AuPd2Hf in P4/mmm, (1 1 0)-oriented surface, 12.1 Å film by HSE12s => work function φ 4.53 eV
Sr2Pd4P3Sb in P-4m2, Cd substituting for Sb, 1 in 4 by rMS-RPBEl (remark: doubtful: it includes the strain energy of another functional's geometry) => substitution energy E_sub 0.65 eV
AlGaPdLa in R3m by r²SCAN+SOC => density of states within about 0.2 eV of the Fermi energy 0.596 states/eV per atom, Fermi velocity averaged over the Fermi surface 4.203 10⁵ m/s
Ru2CaBa3O9 in P-3m1, Fe_{Ru} center, 16.7% Fe by PBEsol (remark: doubtful: a missing or small moment may come from starting with too little spin, or none) => spin polarization near E_F -3.31 %
Re5Ta2 in C2/m by BEEF-vdW (remark: doubtful: it includes the strain energy of another functional's geometry) => formation energy from the elements -0.05 eV/atom
NbW4AlN6 in P3m1, neutral Al-on-W antisite (site 3 of 4), 48-atom cell by PBEsol => density of states within about 0.4 eV of the Fermi energy 0.541 states/eV per atom
ordered Sn0.75Si0.25O2 in P3m1 by EV93 => one-third of the trace of the high-frequency dielectric tensor 2.330, long-wavelength refractive index n_∞ averaged over polarisation directions 1.526, optical birefringence (extraordinary minus ordinary) 0.008
Ga3SiCN3 in Pm, neutral Si interstitial, 32-atom cell by LDA => computed ε(lowest unoccupied) − ε(highest occupied) 0.536 eV
Ge11C in C2, (1 0 0)-oriented surface, 4.1 Å film by WC (remark: doubtful: it includes the strain energy of another functional's geometry) => surface energy 0.60 J m-2
InScS2 in R-3m, (11-20)-oriented surface, 3.7 Å film by TASK => valence band maximum below the vacuum level 5.92 eV
Zn3Hg3Se2Te4 in Cm, neutral V_{Hg} center (site 2 of 3), 36-atom cell, from the pure elements by SevenNet-0 (machine-learned potential) => E_f 0.42 eV
half-Heusler NiScSb in F-43m, (1 1 0)-oriented surface, 12.8 Å film by r2SCAN => surface energy 1.51 J m-2